Within DFT-PBEsol, Mg substituting for Ti in Ti2TaCo3 (P4/mmm) (1 in 8) (remark: doubtful: the cells may be in different spin or electronic states, so their differences needn't come from the stated change) is found to have a spin polarization near E<sub>F</sub> of 0.80 %, a net μ<sub>spin</sub> per cell of 0.434 μB and a highest spin moment of any atom of 0.305 μB.